Calculated properties

## Rb2Si4O9 in P-1
r2SCAN0 results
calculated electronic band gap: 7.08 eV